Q: What does SevenNet-0 (machine-learned potential) give for PtNi7Ge7Si in Cm, monoclinic?
A: The K0 is 138 GPa.